Calculated properties

| Crystal | System | Functional | Remark | Result |
|---|---|---|---|---|
| Al(CH$_3$)$_3$ on Al-terminated γ-TiAl(110) with 6.6 I nm⁻² preadsorbed | 1.37 nm² cell | optB88-vdW//rev-vdW-DF2 | the same calculation in rev-vdW-DF2 missed its lab check on clean surfaces; the surface itself rearranges; an adsorbed state may be short-lived; may include a further rebuilding of the surface; it binds differently on the clean surface | change in adsorption energy from the clean surface (positive if weaker) 0.28 eV |
| Ru diffusion along the Ir(111)/Ti-terminated TiN(111) coincidence interface | matched at 16:13 surface cells, rotated by 13.9°, TiN strained by 0.8% and 0.8% | DFT (PBEsol) | the same calculation in r2SCAN missed its lab check; an idealized interface; metastable, as the host can rebuild around the defect; not relaxed in its magnetic state | segregation energy from its most stable site in bulk Ir (negative if bound) 0.03 eV |
| aqueous-phase conversion of [Fe(C$_6$H$_5$O$_2$)(H$_2$O)$_4$]⁺ to [Fe(C$_6$H$_4$O$_2$)(H$_2$O)$_4$] with release of H⁺ | ligand, in any protonation state: catecholate | LC-ωPBE-D3(BJ)/SMD//B3LYP-D4 with no outer waters and a literature proton hydration energy | the same calculation in ωB97M-V/SMD missed its lab check; the method's mean absolute error on like measurements is 4.1 log units | pKa at 25 °C 10.0 |
| nitrogen vacancy near the a-Al$_2$O$_3$/a-Si$_3$N$_4$ interface | 3.1 Å into the amorphous Si3N4 from interface 2, at a site bonded to 3 Si | hybrid DFT (HSE06) | one site in one model; shallow levels aren't counted | stable charge with the Fermi level at the VBM of amorphous Si3N4 3 e; stable charge with the Fermi level at the CBM of amorphous Si3N4 -1 e |
| gaseous LaOF | name: fluorooxolanthanum | binary-encounter-Bethe (BEB) theory on G0W0 levels//ωB97X-D3(BJ) | not checked against measurements | total electron-impact ionization cross section at 70 eV 9.47 Å²; total electron-impact ionization cross section at 100 eV 9.43 Å²; total electron-impact ionization cross section at 200 eV 7.82 Å²; total electron-impact ionization cross section at 500 eV 4.77 Å²; total electron-impact ionization cross section at 1000 eV 2.93 Å² |
| amorphous In-Ga oxide (In:Ga = 2:1) | O atom (bonded to 2 In and 2 Ga; 3.41 Å from the defect) at an O vacancy holding one H (charge -1; as H on metal; the missing O was bonded to 2 In and 1 Ga; nearest metals Ga at 1.9 Å, In at 2.1 Å, In at 2.3 Å, In at 3.2 Å and Ga at 3.3 Å) | LAK on r2SCAN geometries | such values missed their lab check; a learned potential made the glass; metals trap two of the electrons, and in HSE06 such forms are almost never as stable as charge +1 | quadrupole coupling C_Q of ¹⁷O -2.55 MHz |
| amorphous Ga-Zn oxide (Ga:Zn = 2:1) | O atom (neighbours Ga at 1.82 Å (which has 4 O), Ga at 1.97 Å (5 O), Ga at 2.11 Å (5 O), Ga at 2.24 Å (5 O)), defect-free, quenched sample 5, 1 eV broadening, energy scale calibrated to ZnO's measured peak | r2SCAN with half a core hole | such values missed their lab check; a learned potential made the glass | onset of the O K-edge absorption (where the cross-section reaches 0.25 Mb) 532.37 eV; centroid of the O K-edge absorption (over 528 to 548 eV) 539.38 eV; peak energy of the O K-edge absorption (1st of 2 peaks) 535.3 eV; peak energy of the O K-edge absorption (2nd of 2 peaks) 540.0 eV |
| interstitial F near the interface of amorphous HfO2 on amorphous InGaZn4O7 | 0.4 Å into the amorphous InGaZn4O7 from interface 2, bonded to 2 Hf at charge +1, bonded to 1 Hf at charge -1 | hybrid DFT (HSE06) | one site in one model; the glass itself may hold the carrier; includes a wider rearrangement of the stack; involves a charge at which the stack's own anions bond to each other; the defect moves or rebonds away from this site; its depth differs with its charge; this method missed its lab check; includes rebonding | mass-weighted displacement ΔQ between the charge states (+1/-1) 26.0 amu^½ Å |
| O interstitial near the SiO$_2$/4H-SiC(11-20) interface | 7.4 Å into the 4H-SiC from interface 2, bonded to 1 C + 1 Si at charge 0, bonded to 4 Si at charge -2 | DFT (r2SCAN) | one site in one model; shallow levels aren't counted | stable charge with the Fermi level at the VBM of 4H-SiC 0.00 e; stable charge with the Fermi level at the CBM of 4H-SiC -2 e |
| boundary diffusion of Mn in fcc Ir along the Σ11 (113)[1-10] symmetric tilt boundary | - | DFT (PBEsol) | the same calculation in r2SCAN missed its lab check | activation energy including any defect formation (along [1-10]) 2.90 eV; activation energy including any defect formation (along [33-2]) 4.26 eV; activation energy in the easiest direction minus the bulk's -1.65 eV; activation energy in the easiest direction minus the bulk's, plus the segregation energy -1.70 eV |
| SiI adsorbed on the Si-terminated Mo$_3$Si(110) surface precovered with 17.7 Si atoms/nm² | 1.35 nm² cell | RPBE//rev-vdW-DF2 | the same calculation in rev-vdW-DF2 missed its lab check on clean surfaces; the surface itself rearranges; the search may have missed a lower arrangement of the layer | formation energy (against SiH4(g), HI(g) and H2(g)) -1.14 eV; change in adsorption energy from the clean surface (positive if weaker) 0.03 eV |
| clean monoclinic ZrO$_2$(-111) surface | surface O atom (bonded to 2 Zr, and to Ta of the adsorbate; 0.1 Å above the adsorbate-free surface's top heavy atom) beside intact adsorbed Ta(NMe2)5, coverage 0.75 per nm² | r2SCAN+rVV10 | partly dissociated, with a bond stretched by over 18% | shortest bond length O-Zr 2.15 Å; longest bond length O-Zr 2.22 Å; bond length O-Ta (to the adsorbate) 1.98 Å |
| OH-terminated α-cristobalite SiO$_2$(101) (4.9 single silanols/nm²) | etch step (*NH)(*O)2SiF + HF(g) + NH3(g) → (*O)2SiF2···*NH2 + NH3(g) (HF adding across the Si-N back bond, with NH3 as the proton's relay; NH in place of one of the site's O neighbours), 1.63 nm² cell | ωB97M-V//r2SCAN+rVV10 | not checked against measurements | reaction energy (from the separated reactants to the separated products) -0.51 eV; reaction energy (from the separated reactants to the adsorbed products, before desorption) -1.08 eV; desorption energy of the gaseous product 0.57 eV |
| amorphous In-Zn mixed oxide with a molar In-to-Zn ratio of 2:1 | In atom (neighbours O at 2.06, 2.11, 2.19 and 2.33 Å; nearest metal In at 3.26 Å; 1.96 Å from the defect) with the most spin in its sphere at an O vacancy with one H 3.3 Å away (charge 0; as H on metal; the missing O was bonded to 1 In and 2 Zn; the metals nearest to the vacant site are In at 2.0 Å, In at 2.0 Å, In at 2.6 Å, In at 2.7 Å and In at 3.8 Å) | HSE06 on r2SCAN geometries | a learned potential made the glass; it may ionize in a larger cell; this form is never the stable one in HSE06 | net s spin on the atom (in its PAW sphere) 0.068 electrons; net p spin on the atom (in its PAW sphere) 0.056 electrons; net d spin on the atom (in its PAW sphere) 0.009 electrons |
| Co(0001) (clean surface) | surface Co atom (bonded to 9 Co, and to Co of the adsorbate; level with the adsorbate-free surface's top heavy atom; one of 3 alike) beside the adsorbed product of the step Co(C5H5)(CO)* → Co(C5H5)* + CO* (earlier: CoCp(CO)2 dissociates at its bond to CO), coverage 1.19 per nm² | r2SCAN on r2SCAN+rVV10 geometries | the product may have lower forms | Bader charge of Co (ground state) -0.04 e; Bader charge of Co (with the core hole, counting its charge) -0.15 e; local spin moment of Co (ground state) 1.87 μB; local spin moment of Co (with the core hole) 0.53 μB |
| amorphous Ga-Zn mixed oxide with a molar Ga-to-Zn ratio of 5:1 | O atom (of a hydroxyl; neighbours Ga at 1.83 Å (which has 4 O), Ga at 1.92 Å (3 O); H at 1.054 Å; 1.05 Å from the defect) at interstitial H (charge -1; as a hydroxyl; nearest metals Ga at 2.3 Å, Ga at 2.4 Å, Ga at 2.6 Å, Ga at 2.7 Å and Zn at 3.1 Å) | HSE06 on r2SCAN geometries | such values missed their lab check; a learned potential made the glass; metals trap two of the electrons | quadrupole coupling C_Q of ¹⁷O 6.10 MHz; field-gradient asymmetry η 0.46 |